Simulation summary

Calculations on the reaction Hf(THF)* + 4 F* → Hf vacancy + HfF4(THF)(g) at a top Hf atom (originally bonded to 6 F; already out on the surface, 6.3 Å from its lattice site) on F-terminated m-HfO2(-111) (18.3 F nm⁻²) (on a reconstructed surface, cell area 1.31 nm²) with rev-vdW-DF2//r2SCAN+rVV10 (remark: not checked against measurements; a state may be metastable; the surface has many rebuilt forms, and lower ones may exist; the surface is metastable, as it has a lower form) yield an E_des of the etch product of 2.47 eV.